Calculated properties

Zr3Ti2Ir3 (P6_3/mcm); r2SCAN+SOC; density of states within about 0.4 eV of the Fermi level: 0.914 states/eV per atom
Ni3Zn (I4/mmm), neutral Ni vacancy defect (Vac_Ni) (site 3 of 3), 32-atom cell, Ni-rich; r2SCAN+rVV10 (remark: doubtful: it includes the strain energy of another functional's geometry); formation energy: 1.55 eV
RbGa2F7 (Cmmm); GGA-PBEsol; formation energy: -2.63 eV/atom
L10 PtMn, Pt-site W (W_Pt), 1 in 16; HISS; spin polarisation near the Fermi level: -1.49 %; net spin moment of the cell: 1.569 μB
Ir2InO6(11-20) slab (P-31m), 10.2 Å film; GGA-PBEsol (remark: doubtful: the cells may differ in a second way, such as a distortion that only some of them made, so their differences needn't come from the stated change); surface energy: 1.39 J/m2
InGa3N4 (R3m), In-site Ge (Ge_In), 1 in 4; GGA-PBEsol; substitution energy: -0.38 eV
Ag2SnSe3 (Fdd2), Ag-site Mn (Mn_Ag) (site 1 of 3), 1 in 8; MS-PBEl (remark: doubtful: the moment doesn't fit the electron count, so bands are partly filled on this k-mesh); computed gap between filled and empty levels: 0.000 eV
MgYPt2P2 (P6_3/mmc), Y-site Lu (Lu_Y), 1 in 6; GGA-PBEsol; substitution energy: 0.38 eV
BaCa(100) slab (P4/nmm), 9.3 Å film; GGA-PBEsol; work function: 2.56 eV
W3S4Te2 (Cm), 2D sheet, 1 layer; HSE06+D3(BJ); computed band gap: 2.02 eV
Ru2Co(11-20) slab (P-6m2), 4.0 Å film; HSEsol; density of states within about 0.2 eV of the Fermi level: 0.381 states/eV per atom; spin polarisation near the Fermi level: 18.16 %; largest spin moment on one atom: 2.229 μB
MgVI4 (P2/m), 2D sheet, 1 layer; HISS; electron affinity: 2.64 eV
Fe2CoNi (Cm), neutral Fe-on-Ni antisite, 36-atom cell; optPBE-vdW; density of states within about 0.4 eV of the Fermi level: 1.240 states/eV per atom; spin polarisation near the Fermi level: -41.22 %; net spin moment of the cell: 67.11 μB; largest spin moment on one atom: 2.673 μB
NiZnAs (P4/nmm); HSEsol; density of states within about 0.4 eV of the Fermi level: 0.289 states/eV per atom
HfPt2O6 (P-31m); GGA-PBEsol; bulk modulus: 225 GPa
La2CuAl6Si4 (R-3m); r²SCAN; volume: 20.3 Å³/atom
YCo2BGe(100) slab (I4mm), 3.7 Å film; r2SCAN+rVV10; work function: 3.96 eV
Pt3Au2Cu4(100) slab (C2/m), 12.0 Å film; GGA-PBEsol; computed band gap: 0.00 eV
Au2AgTe4 (C2/c), neutral N at an interstitial site (N_i), 28-atom cell; optPBE-vdW; density of states within about 0.4 eV of the Fermi level: 0.403 states/eV per atom
La4As3Se (P2/c), neutral Se vacancy defect (Vac_Se), 32-atom cell, from the pure elements; GGA-PBEsol; formation energy: 4.77 eV
In4GaP4As(010) slab (Imm2), 8.2 Å film; r²SCAN (remark: doubtful: it includes the strain energy of another functional's geometry); surface energy: 0.69 J/m2
LaTlI (P-3m1); r2SCAN+rVV10+SOC (remark: doubtful: it includes the strain energy of another functional's geometry); formation energy: -1.28 eV/atom
Au3Ag2Bi3 (P6_3/mcm), neutral Au-on-Ag antisite defect (Au_Ag), 32-atom cell, from the pure elements; MACE-MPA-0 (machine-learned potential); formation energy: 0.03 eV
RbAlS2 (Ama2), (110) surface, 13.1 Å film; r²SCAN; computed band gap: 3.19 eV
Ag2AlGaSTe3 (P1); HSE; density: 5.349 g/cm³; mean distance to the nearest neighbour: 2.493 Å; lattice constant a: 6.168 Å; lattice constant b: 6.290 Å; lattice constant c: 7.224 Å; mean distance from Ga to its 4 nearest neighbours: 2.554 Å
La3NiAl5 (P31m), neutral Ni-on-Al antisite (9-fold site), 27-atom cell, from the pure elements; r2SCAN+rVV10; formation energy: 0.07 eV
MgZnBiSbN4 (Pc); LDA (remark: doubtful: it includes the strain energy of another functional's geometry); formation energy: -0.20 eV/atom
SrLaCo (Cmcm); vdW-DF2 (remark: doubtful: it relaxed to a cell whose proportions differ from the given one's by over 8%); volume: 33.0 Å³/atom
LaAu2(110) slab (Imma), 9.8 Å film; r²SCAN; mean distance to the nearest neighbour: 2.873 Å; distance between the film's outermost nuclei: 9.264 Å; shortest distance between two atoms: 2.754 Å
ScGa5Al2N8 (Cm), neutral N vacancy defect (Vac_N) (site 4 of 8), 32-atom cell; SCAN (remark: doubtful: a missing or small moment may come from starting with too little spin, or none); computed widest gap near the Fermi level: 1.802 eV; computed gap between filled and empty levels: 0.000 eV
Ti3Nb3GeSi2 (P-62m), (10-10) surface, 5.9 Å film; SG4; work function: 3.88 eV
Mg2GeSiN4 (Pmn21), Fe substituting for Si, 1 in 4; CAM-B3LYP (remark: doubtful); computed widest gap near the Fermi level: 4.294 eV